{"compound": "Ca2Cu3PdGe2P2", "space_group": "C2, #5", "method": "r2SCAN meta-GGA", "density of states N(E) averaged over approximately EF ± 0.2 eV [states/eV per atom]": 0.259}
{"compound": "Ca2Ag4Zn3Ga", "space_group": "P-4m2", "method": "TASK", "remark": "doubtful", "density of states N(E) averaged over approximately EF ± 0.2 eV [states/eV per atom]": 0.369}
{"compound": "Sr2PtCoSi2", "space_group": "P-4m2, #115", "system": "(001) plane strained biaxially by -1.6%", "method": "DFT (PBEsol)", "density of states N(E) averaged over approximately EF ± 0.2 eV [states/eV per atom]": 0.394, "energy relative to the unstrained structure [meV/atom]": 4.675, "average of the two in-plane principal stresses (tension taken as positive) [GPa]": -2.145}
{"compound": "MnCo2Pd5", "space_group": "Cmmm, #65", "method": "WC", "density of states N(E) averaged over approximately EF ± 0.2 eV [states/eV per atom]": 0.941, "spin polarization near the Fermi level [%]": -55.27, "maximum site-projected spin moment [μB]": 3.550}
{"compound": "SrAg4", "space_group": "I4/mmm, #139", "system": "(100) plane strained biaxially by -1.6%", "method": "r2SCAN meta-GGA", "density of states N(E) averaged over approximately EF ± 0.2 eV [states/eV per atom]": 0.334, "energy relative to the unstrained structure [meV/atom]": 1.254, "average of the two in-plane principal stresses (tension taken as positive) [GPa]": -0.674}
{"compound": "Y3Ru2Zn4", "space_group": "C2/m, #12", "method": "r2SCAN+SOC", "density of states N(E) averaged over approximately EF ± 0.2 eV [states/eV per atom]": 0.575}
{"compound": "TaFeGa5", "space_group": "P4/mmm", "method": "AM05", "remark": "doubtful: the k-mesh, or the interpolation on it, may be too coarse", "density of states N(E) averaged over approximately EF ± 0.2 eV [states/eV per atom]": 0.508}
{"compound": "CsRbNbCl4Br2", "space_group": "I-4m2, #119", "system": "-1.5% axial strain in the [001] direction", "method": "r2SCAN-L", "density of states N(E) averaged over approximately EF ± 0.2 eV [states/eV per atom]": 1.274}
{"compound": "hcp cadmium", "space_group": "P6_3/mmc, #194", "method": "r2SCAN meta-GGA", "remark": "doubtful", "density of states N(E) averaged over approximately EF ± 0.2 eV [states/eV per atom]": 0.260, "average vF [10⁵ m/s]": 12.67}
{"compound": "TiPt2SSe5", "space_group": "P3m1, #156", "system": "(0001) plane strained biaxially by +3%", "method": "DFT-LDA", "density of states N(E) averaged over approximately EF ± 0.2 eV [states/eV per atom]": 0.298}
{"compound": "Ru7Rh2Ni", "space_group": "P3m1, #156", "method": "HISS", "density of states N(E) averaged over approximately EF ± 0.2 eV [states/eV per atom]": 0.653}
{"compound": "ScIrFeB2", "space_group": "I-4m2, #119", "method": "DFT (PBEsol)", "density of states N(E) averaged over approximately EF ± 0.2 eV [states/eV per atom]": 0.751, "spin polarization near the Fermi level [%]": -35.78, "arithmetic mean of the Voigt and Reuss shear moduli [GPa]": 99.71, "VRH Young's modulus [GPa]": 259.8, "elastic tensor component C11 [GPa]": 334.3, "elastic tensor component C12 [GPa]": 168.9}
{"compound": "W3Mo2Ru3", "space_group": "Pm, #6", "system": "P = 20 GPa", "method": "DFT-LDA", "density of states N(E) averaged over approximately EF ± 0.2 eV [states/eV per atom]": 0.950}
{"compound": "AgPd2Zn", "space_group": "Fm-3m, #225", "method": "SCAN", "density of states N(E) averaged over approximately EF ± 0.2 eV [states/eV per atom]": 0.196}
{"compound": "L12 VRh3", "system": "(001) plane strained biaxially by -1.6%", "method": "PBEsol+SOC", "remark": "doubtful: the average over energy may be far from the value at the Fermi level itself, and can even change the other way", "density of states N(E) averaged over approximately EF ± 0.2 eV [states/eV per atom]": 0.609}
{"compound": "MgPd5Al4", "space_group": "P4/mmm, #123", "system": "(100) plane strained biaxially by -3%", "method": "HSE06 hybrid DFT", "density of states N(E) averaged over approximately EF ± 0.2 eV [states/eV per atom]": 0.268}
{"compound": "TiIr2Ge", "space_group": "Fm-3m, #225", "method": "AM05", "density of states N(E) averaged over approximately EF ± 0.2 eV [states/eV per atom]": 1.673, "average vF [10⁵ m/s]": 2.043}
{"compound": "Mg5Zn", "space_group": "Amm2", "system": "+2% biaxial strain in the (100) plane", "method": "HSE06 hybrid DFT", "density of states N(E) averaged over approximately EF ± 0.2 eV [states/eV per atom]": 0.322, "energy relative to the unstrained structure [meV/atom]": 4.593, "average of the two in-plane principal stresses (tension taken as positive) [GPa]": 1.571}
{"compound": "FeTe (iron(II) telluride)", "space_group": "P6_3/mmc, #194", "method": "MGGAC", "density of states N(E) averaged over approximately EF ± 0.2 eV [states/eV per atom]": 0.835, "average vF [10⁵ m/s]": 3.415, "spin polarization near the Fermi level [%]": -44.25, "maximum site-projected spin moment [μB]": 2.979, "experimental value": "FeTe (P4/nmm): ordered moment = 2.3 μB (for Fe, approximate)"}
{"compound": "Cr2VWN4", "space_group": "P3m1, #156", "method": "v2-sregTM", "remark": "doubtful: the average over energy may be far from the value at the Fermi level itself, and can even change the other way", "density of states N(E) averaged over approximately EF ± 0.2 eV [states/eV per atom]": 0.465}
{"compound": "ordered Hf1.5Zr0.5C", "space_group": "Pm, #6", "system": "-1% axial strain in the [010] direction", "method": "r2SCAN meta-GGA", "density of states N(E) averaged over approximately EF ± 0.2 eV [states/eV per atom]": 0.535, "energy relative to the unstrained structure [meV/atom]": 1.002, "σ_uniaxial (tensile > 0) [GPa]": -2.396}
{"compound": "MoFeIr2", "space_group": "P4/mmm", "method": "r2SCAN meta-GGA", "density of states N(E) averaged over approximately EF ± 0.2 eV [states/eV per atom]": 0.633, "average vF [10⁵ m/s]": 4.308}
{"compound": "CoSn2 (cobalt distannide)", "space_group": "I4/mcm, #140", "system": "-0.75% axial strain in the [001] direction", "method": "optB88-vdW", "density of states N(E) averaged over approximately EF ± 0.2 eV [states/eV per atom]": 0.573, "energy relative to the unstrained structure [meV/atom]": 0.352, "σ_uniaxial (tensile > 0) [GPa]": -1.023}
{"compound": "infinite-layer CaCuO2", "method": "BLYP", "density of states N(E) averaged over approximately EF ± 0.2 eV [states/eV per atom]": 0.191, "average vF [10⁵ m/s]": 6.383}